First-principles data

Calculations on YAu3 [#59] with BEEF-vdW yield a lattice constant a of 5.079 Å, a lattice constant b of 6.320 Å and a lattice constant c of 5.201 Å.